InGaAsSb in #24
functional: r²SCAN+D3(BJ)
remark: doubtful: it includes the strain energy of another functional's geometry
energy of formation: -0.28 eV/atom

Ge$_5$C$_3$ in #121
functional: SCAN+rVV10
energy of formation: 0.52 eV/atom

Ag$_2$In$_2$SeS$_3$ in #5
functional: r2SCAN meta-GGA
energy of formation: -0.58 eV/atom

CdVPd$_2$ in #123
functional: r2SCAN meta-GGA
energy of formation: -0.28 eV/atom

InAlPAs in #160
functional: PET-OMAD-S (machine-learned potential)
energy of formation: -0.33 eV/atom

TiAg$_2$Au in #139
functional: DFT (PBEsol)
energy of formation: -0.09 eV/atom

Ti2V3Ni in R-3m
functional: DFT (PBEsol)
energy of formation: -0.15 eV/atom

InAl$_3$P$_2$Sb$_2$ in #5
functional: DFT (PBEsol)
energy of formation: -0.27 eV/atom

Pb$_4$ZnS$_5$ in #79
functional: r²SCAN+rVV10+SOC
energy of formation: -0.62 eV/atom

SnSiO4 in P2/c
functional: rVV10
remark: doubtful: it includes the strain energy of another functional's geometry
energy of formation: -2.19 eV/atom

Pd$_2$AuCu$_3$ in #123
functional: DFT (PBEsol)
energy of formation: -0.11 eV/atom

Co2GaAl in P4/mmm
functional: DFT (PBEsol)
energy of formation: -0.48 eV/atom

Ca$_3$Mg$_3$Ge$_2$O$_2$ in #42
functional: HSE06 hybrid DFT
energy of formation: -1.34 eV/atom

Cd3Pt6CoNi2 in C2/m
functional: r2SCAN meta-GGA
energy of formation: -0.17 eV/atom

Na$_6$S$_2$Se in #139
functional: PET-OMat-S (machine-learned potential)
energy of formation: -1.08 eV/atom

HfTiC in #31
functional: DFT (PBEsol)
energy of formation: -0.65 eV/atom

VGa in #63
functional: HSE06 hybrid DFT
energy of formation: -0.21 eV/atom

MgCdSe$_2$ in #160
functional: WC
energy of formation: -0.89 eV/atom

W$_2$CrSi$_2$C$_5$ in #156
functional: SevenNet-l3i5 (machine-learned potential)
energy of formation: 0.26 eV/atom

MoPt$_2$ in #227
functional: r2SCAN meta-GGA
energy of formation: 0.17 eV/atom

Mo$_2$Zn$_2$C in #194
functional: r²SCAN+rVV10+SOC
energy of formation: 0.09 eV/atom

YTi$_5$Al$_4$ in #123
functional: DFT (PBEsol)
energy of formation: -0.24 eV/atom

TaW$_2$Mo in #12
functional: HSE06 hybrid DFT
energy of formation: -0.09 eV/atom

Ba$_2$VSbO$_6$ in #225
functional: SCAN
remark: doubtful: it includes the strain energy of another functional's geometry
energy of formation: -2.65 eV/atom

Zr$_3$SiO$_8$ in #121
functional: DFT-LDA
remark: doubtful: it includes the strain energy of another functional's geometry
energy of formation: -3.67 eV/atom

SrPtP in #187
functional: PET-OMAD-S (machine-learned potential)
energy of formation: -1.13 eV/atom

YScZn$_2$ in #123
functional: HSE06 hybrid DFT
energy of formation: -0.39 eV/atom

Ca2AuN in R-3m
functional: DFT-LDA
remark: doubtful: it includes the strain energy of another functional's geometry
energy of formation: -0.93 eV/atom

SrVP$_2$O$_8$ in #12
functional: r²SCAN+D3(BJ)-ATM
energy of formation: -2.78 eV/atom

Ti$_3$Mo$_2$WGe$_2$Si in #38
functional: MACE-MPA-0 (machine-learned potential)
energy of formation: -0.54 eV/atom

BaRu$_2$BP in #107
functional: DFT-LDA
energy of formation: -0.62 eV/atom

MgHf$_2$Ir in #225
functional: DFT (PBEsol)
energy of formation: -0.31 eV/atom